First-principles data

## tetragonal Bi$_3$O$_2$S$_3$ in #139, uniaxially strained by -3% along [100]
HISS results
theoretical smallest direct gap: 0.877 eV

## hR24-tungsten triboride
vdW-DF results
formation energy: -0.3 eV/atom

## rhombohedral bismuth(III) selenide in #166, uniaxially strained by +2.4% along [11$\bar{2}$0]
DFT-LDA results
energy relative to the unstrained cell: 3.202 meV/atom
uniaxial stress, positive in tension: 1.565 GPa

## orthorhombic SnTi$_2$ in #65
r2SCAN+rVV10 results
density of states within about 0.2 eV of the Fermi level: 0.980 states/eV per atom

## AuCu2Zn in Pmmm
DFT (PBEsol) results
bulk modulus: 154 GPa

## LiRuF6 in R-3
HISS results
theoretical band gap: 4.8 eV

## trigonal Cl$_6$CsMoNa in #149
TASK results
remark: doubtful: the run may have ended in a false, metastable or unconverged electronic or spin state
density of states within about 0.2 eV of the Fermi level: 0.850 states/eV per atom
spin polarisation near the Fermi level: 100 %
largest spin moment on one atom: 1.918 μB

## monoclinic I$_4$Li$_2$Sn in #12
DFT (PBEsol) results
remark: without LO-TO splitting
highest zone-center phonon frequency: 301 cm-1